Computed values

Calculations on orthorhombic CoSnTa2O8 (Cmmm) (window: 50 130) with HSE yield a strongest infrared line between 50 and 130 cm⁻¹ in HSE06 of 78 cm⁻¹, a strength of the strongest infrared line between 50 and 130 cm⁻¹ in HSE06 of 1005 km/mol per formula unit, a strength per volume of all the infrared lines between 50 and 130 cm⁻¹ in HSE06 of 7.21 km/mol per Å³, a share of the strongest infrared line between 50 and 130 cm⁻¹ in the strength of all, in HSE06 of 7 % and a highest vibration at Γ, without the longitudinal shift, in HSE06 of 839 cm⁻¹.